| Formula | System | Functional | Remark | Result |
|---|---|---|---|---|
| clean RuAl(110) | B atom (bonded to 4 H and B) of intact adsorbed B2H6, surface concentration Γ = 1.00 nm⁻² | r²SCAN ΔSCF on r²SCAN+rVV10 geometries | its lab check passed, but had no case like this; at best metastable, as a reacted form is lower; a charge-transfer final state, so the main line may lie higher | BE(B 1s) relative to the Fermi edge with single-line experimental calibration 189.53 eV |
| pristine α-Al2O3(0001) | B atom (in BCl2; bonded to 2 Cl, and to 2 O of the surface) of reacted BCl3 (split into BCl2 (on Al and O) and Cl (on Al)), surface concentration Γ = 0.73 nm⁻² | HSE06 ΔSCF on r²SCAN+rVV10 geometries | its lab check passed, but had no case like this; other products may be lower | B 1s XPS peak position on a binding-energy scale zeroed at the adsorbate-free surface's vacuum level and calibrated with one measured line 198.60 eV |
| α-cristobalite SiO2(101) slab with single (Q3) silanols at a coverage of 4.9 nm⁻² | B atom (in B2H5; bonded to 4 H and B) of the adsorbed product of the step O-H* + B2H6 → O-B2H5* + H2, surface concentration Γ = 0.61 nm⁻² | HSE06 ΔSCF on r²SCAN+rVV10 geometries | its lab check passed, but had no case like this; the product may have lower forms | B 1s XPS peak position on a binding-energy scale zeroed at the adsorbate-free surface's vacuum level and calibrated with one measured line 195.44 eV |
| a-Si3N4 with 4.3 NH2/nm² and 4.3 NH/nm² | B atom (in B2H6; bonded to 3 H, and to N of the surface) of reacted B2H6 (rearranged), surface concentration Γ = 0.86 nm⁻² | HSE06 ΔSCF on r²SCAN+rVV10 geometries | its lab check passed, but had no case like this; one small patch, and a learned potential made the glass; the surface is metastable, as it has a lower form; other products may be lower | B 1s XPS peak position on a binding-energy scale zeroed at the adsorbate-free surface's vacuum level and calibrated with one measured line 193.19 eV |
| bare Si(100), with buckled dimers (p(2×2)) | B atom (bonded to 3 C, and to Si of the surface) of intact adsorbed BMe3, coverage 0.85 per nm² | r²SCAN ΔSCF on r²SCAN+rVV10 geometries | its lab check passed, but had no case like this; at best metastable, as a reacted form is lower | B 1s XPS peak position on a binding-energy scale zeroed at the adsorbate-free surface's vacuum level and calibrated with one measured line 192.05 eV |
| bare W(110) | B atom (in BH3; bonded to 3 H, and to 3 W of the surface) of reacted B2H6 (split into BH3 (on W), BH2 (on W) and H (on W)), coverage 0.88 per nm² | PBEsol ΔSCF on r²SCAN+rVV10 geometries | its lab check passed, but had no case like this; other products may be lower | BE(B 1s) relative to the Fermi edge with single-line experimental calibration 189.17 eV |
| bare Ru(0001) | B atom (in BH2; bonded to 2 H, and to 3 Ru of the surface) of the adsorbed product of the step BH3 → BH2* + H*, coverage 0.99 per nm² | RPBE ΔSCF on r²SCAN+rVV10 geometries | its lab check passed, but had no case like this; the product may have lower forms | BE(B 1s) relative to the Fermi edge with single-line experimental calibration 188.80 eV |
| adsorbate-free Ir(111) | B atom (in C2H6B; bonded to 2 C, and to 3 Ir of the surface) of reacted BMe3 (split into C2H6B (on Ir) and CH3 (on Ir)), surface concentration Γ = 0.98 nm⁻² | PBEsol ΔSCF on r²SCAN+rVV10 geometries | its lab check passed, but had no case like this; other products may be lower | BE(B 1s) relative to the Fermi edge with single-line experimental calibration 188.73 eV |